PBEsol gives Ruddlesden-Popper Sr2TiO4 (stress-free, space group I4/mmm, the ideal Ruddlesden-Popper cell's axes a ≤ b) (remark: the same calculation in r2SCAN+rVV10 missed its lab check) a soft-mode frequency (E ∥ a) of 125 1/cm, a frequency of the soft mode polarized along b of 125 1/cm, a soft-mode frequency along the c axis of 212 1/cm, a relative weight of the soft mode in the phonon part of the permittivity (E ∥ a) of 0.80, a relative contribution of the soft mode to the lattice dielectric constant along b of 0.80 and a Δε_soft/ε_ion along c of 0.32.
PBEsol predicts that TiO₂ (rutile phase, 8-f.u. supercell, 1 Ti replaced with Si) ((110) film at 0% biaxial strain, space group C2/m, the ideal rutile cell's axes a ≤ b) (remark: the same calculation in r2SCAN+rVV10 missed its lab check; for one orientation of the dopants; r2SCAN+rVV10 missed a lab check of how strain shifts anatase's soft mode; undoped rutile TiO2 comes out much too soft) has a soft-mode frequency (E ∥ a) of 79 1/cm, a frequency of the soft mode polarized along b of 79 1/cm, a soft-mode frequency along the c axis of 114 1/cm, a relative weight of the soft mode in the phonon part of the permittivity (E ∥ a) of 0.13, a relative contribution of the soft mode to the lattice dielectric constant along b of 0.13 and a Δε_soft/ε_ion along c of 0.48.